Formula  Symmetry  Case  Method  Remark  Energy relative to the R3m order [meV/atom]
orthorhombic In2AsSb  Ima2  -  DFT-PBEsol  -  -1.857
monoclinic NbRb3Se3Te  Cc  -  DFT-HSE06  -  0.411
rhombohedral Ni7Ca3SiGe  R-3m  R-3m configuration, 0% heteroatomic pairs  DFT-HSE06  doubtful: it includes the strain energy of another functional's geometry  -3.518
Mo3WSe8  Cm  -  GFN1-xTB (tight binding)  doubtful: it relaxed to a cell whose proportions differ from the given one's by over 8%  0.002
monoclinic Au2InSn intermetallic  Pm  Pm configuration, 0% heteroatomic pairs  DFT (LDA)  doubtful: it includes the strain energy of another functional's geometry  11.80
rhombohedral Sb3InTe6  R-3m  R-3m configuration, 0% heteroatomic pairs  N12  doubtful: it includes the strain energy of another functional's geometry  0.495
monoclinic TaRb3SeTe3  Cm  Cm configuration, 53% heteroatomic pairs  DFT-PBEsol  doubtful: a label or description may not fit the structure that was computed  -2.584
HfTiFe3Sb2  Cm  Cm order  LC-ωPBE  doubtful: it includes the strain energy of another functional's geometry  16.56